First-principles data

Q: What does HSE06 ΔSCF give for a Hf atom (bonded to 7 O at 2.05 to 2.37 Å; 2.9 Å from the defect's centre; 3.1 Å into the amorphous HfO2 from the interface) at an O vacancy (charge +1; spin moment 1 μB; 1.7 Å into the amorphous HfO2 from the interface) in a stack of amorphous HfO2/amorphous Al2O3 heterostructure (remark: atoms' shifts narrowly missed their lab check; one small model of the interface; the mean of any spin-split line; includes a wider rearrangement of the stack; the carrier is trapped on other atoms nearby; includes a move of the unpaired electrons, which photoemission may not show; the frozen core made Hf's shifts 21% too large in test molecules)?
A: The core-level Hf 4f binding-energy shift (relative to the same atom without the defect) is -0.13 eV.

Q: What does r2SCAN ΔSCF give for a pair made of Al incorporated on the Hf sublattice and N incorporated on the O sublattice in baddeleyite-type HfO2 (charge +2, on the O site with 3 Hf at 2.04 to 2.14 Å, atom: Hf with 6 O at 2.03 to 2.22 Å and 1 N at 2.43 Å, 2.2 Å from the defect) (remark: such values missed their lab check, which had only other elements; the frozen core may make Hf's shifts 10 to 20% too large)?
A: The core-level Hf 4f binding-energy shift (relative to the perfect crystal) is 0.44 eV, the initial-state part of the Hf 4f shift (relative to the perfect crystal) is 0.50 eV and the final-state (screening) part of the Hf 4f shift (relative to the perfect crystal) is -0.06 eV.

Q: What does HSE06 ΔSCF give for a Hf atom (bonded to 6 O at 2.06 to 2.29 Å; 0.0 Å from the defect's centre; 2.0 Å into the amorphous HfO2 from the interface) at a regular Hf atom (as a self-trapping site) (charge -1; spin moment 1 μB; 2.0 Å into the amorphous HfO2 from the interface) in a stack of amorphous HfO2/amorphous SiO2 heterostructure (remark: atoms' shifts narrowly missed their lab check; one small model of the interface; the mean of any spin-split line; includes a wider rearrangement of the stack; the frozen core made Hf's shifts 21% too large in test molecules)?
A: The core-level Hf 4f binding-energy shift (relative to the mean line inside the amorphous HfO2 without the defect) is -1.08 eV.

Q: What does PBEsol ΔSCF on HSE06 geometries give for a Hf atom (bonded to 7 O at 2.00 to 2.61 Å; 5.4 Å into the amorphous HfO2 from the interface) in a stack of amorphous HfO2/amorphous InGaZnO4 heterostructure (remark: atoms' shifts narrowly missed their lab check; one small model of the interface; the frozen core made Hf's shifts 21% too large in test molecules)?
A: The core-level Hf 4f binding-energy shift (relative to the mean line inside the amorphous HfO2) is -0.02 eV, the initial-state part of the Hf 4f shift (relative to the mean line inside the amorphous HfO2) is -0.04 eV and the final-state (screening) part of the Hf 4f shift (relative to the mean line inside the amorphous HfO2) is 0.02 eV.

Task: estimate the LAK ΔSCF on r2SCAN geometries result for a Hf atom (bonded to 5 O at 1.94 to 2.14 Å; 2.0 Å from the defect's centre; 3.2 Å into the monoclinic HfO2(010) from the electrode's outer plane) at an O vacancy (2.0 Å into the monoclinic HfO2(010) from the electrode's outer plane) in a stack of monoclinic HfO2(010) between TiN(001) electrodes with 3.7 more O per nm² (remark: atoms' shifts narrowly missed their lab check; one small model of the interface; includes a wider rearrangement of the stack; atoms move off their sites; the defect has rebonded away from its first site; without the defect, a final state screened by an electron from the metal, up to 1 eV under the poorly screened one; a final state screened by an electron from the metal, up to 1 eV under the poorly screened one; the frozen core made Hf's shifts 21% too large in test molecules).
Answer: core-level Hf 4f binding-energy shift (relative to the same atom without the defect) -0.23 eV

Task: estimate the HSE06 ΔSCF on r2SCAN geometries result for an oxygen divacancy in HfZrO4 (space group Pc, No. 7) (polar orthorhombic phase, Hf and Zr in alternate (001) planes, charge +2, on the O site with 2 Hf at 2.04 to 2.13 Å and 1 Zr at 2.17 Å and the O site with 2 Hf at 2.12 to 2.24 Å and 2 Zr at 2.15 to 2.26 Å, atom: Hf with 6 O at 2.05 to 2.72 Å, 1.9 Å from the defect) (remark: such values missed their lab check, which had only other elements; the frozen core may make Hf's shifts 10 to 20% too large).
Answer: core-level Hf 4f binding-energy shift (relative to the perfect crystal) 0.05 eV

Q: What does r2SCAN ΔSCF on HSE06 geometries give for a Hf atom (bonded to 7 O at 2.06 to 2.26 Å; 3.7 Å into the orthorhombic Hf0.5Zr0.5O2 from the interface) in a stack of orthorhombic Hf0.5Zr0.5O2(100)/amorphous SiO2 stack (remark: atoms' shifts narrowly missed their lab check; one small model of the interface; the alloy is an ordered stand-in; the frozen core made Hf's shifts 21% too large in test molecules)?
A: The core-level Hf 4f binding-energy shift (relative to the mean line inside the orthorhombic Hf0.5Zr0.5O2) is -0.01 eV.